Interstitial Au in monoclinic HfO2 [P21/c] (net spin 1 μB at charge 0 and 0 μB at charge -1) was studied in HISS (remark: one charge is never the lowest (negative U); such values missed their lab check), where its reorganization energy in charge state 0, from the optimized geometry of charge state -1 equals 1.72 eV and its reorganization energy in charge state -1, from the optimized geometry of charge state 0 equals 1.30 eV.